Calculated properties

Calculations on monoclinic AlGa₄In (1 0 0) (space group C2/m) (slab thickness = 13.5 Å) with HSE06 yield a computed energy band gap of 0.0 eV.
With r²SCAN, we obtain for the (11-20) surface of CaRuGa2 (space group R-3m) (6.3 Å film) a computed energy band gap of 0.0 eV.
With WC, we obtain for rhombohedral Ga₂NiBa (space group R-3m) a computed energy band gap of 0.0 eV.
Calculations on orthorhombic Ni₂TiTaSr₂As₄ (space group C222) with SCAN+rVV10 yield a computed energy band gap of 0.0 eV.
With HSE06+D3, we obtain for monoclinic ZrSnBr₆ (space group C2/m) a computed energy band gap of 2.7 eV.
With HSE06, we obtain for orthorhombic PdCrAs (space group Pnma) a computed energy band gap of 0.0 eV.
Calculations on monoclinic Mo₃Nb₂Se₁₀ (space group Cm) with rVV10 yield a computed energy band gap of 0.0 eV.
Calculations on monoclinic PdV₅ (1 0 0) (space group C2/m) (slab thickness = 13.3 Å) with r2SCAN+SOC yield a computed energy band gap of 0.0 eV.
Calculations on rhombohedral Zr₂S₃ (11-20) (space group R-3) (slab thickness = 6.1 Å) with r²SCAN yield a computed energy band gap of 0.0 eV.
Calculations on Ca4HfPtO8 (space group P2/m) with evGW0@r2SCAN yield a computed energy band gap of 3.6 eV.
With GW (G0W0 from PBEsol), we obtain for orthorhombic CdCuCsS₂ (space group Cmme) a computed energy band gap of 3.1 eV.
With PBEsol+DMFT, we obtain for trigonal Al₂MnMo₃C₂ (11-20) (space group P3m1) (slab thickness = 5.9 Å) a computed energy band gap of 0.0 eV.
Calculations on the (110) surface of Cu2SiS3 (space group Cmc21) (16.3 Å film) with HISS yield a computed energy band gap of 3.0 eV. In the lab, bulk Cu2SiS3 (phase not stated) shows a band gap of 2.56 eV.
With LDA, we obtain for monoclinic Sc₆O₅ (space group C2/m) a computed energy band gap of 0.0 eV.
With HSE06, we obtain for orthorhombic ZnSc₃Mg (space group Cmcm) a computed energy band gap of 0.0 eV.
With PBEsol, we obtain for the (110) surface of Hf3Ru2Ni (space group P4/mmm) (9.0 Å film) a computed energy band gap of 0.0 eV.
With HISS, we obtain for tetragonal Pd₂GeSi (1 1 0) (space group P4mm) (slab thickness = 14.5 Å) a computed energy band gap of 0.0 eV.
With HISS, we obtain for tetragonal Ni₈Mo (1 0 0) (space group I4/mmm) (slab thickness = 11.2 Å) a computed energy band gap of 0.0 eV.
Calculations on hexagonal PdPt (11-20) (space group P-6m2) (slab thickness = 9.5 Å) with HSE06 yield a computed energy band gap of 0.0 eV.
Calculations on trigonal V₂BaF₆ (space group P-31m) with HISS (remark: not the ground state) yield a computed energy band gap of 4.2 eV.
With HSE06, we obtain for the (311) surface of La3Sb (space group Pm-3m) (8.9 Å film) a computed energy band gap of 0.0 eV.
With PBEsol, we obtain for AgSbS3 (space group C2/m) a computed energy band gap of 0.0 eV.
Calculations on hexagonal Ru₃Sc₃BP₂ (10-10) (space group P-62m) (slab thickness = 5.6 Å) with HSE06 yield a computed energy band gap of 0.0 eV.
Calculations on monoclinic Sn₅MgTe₆ (0 1 0) (space group C2/m) (slab thickness = 13.2 Å) with r²SCAN yield a computed energy band gap of 0.7 eV.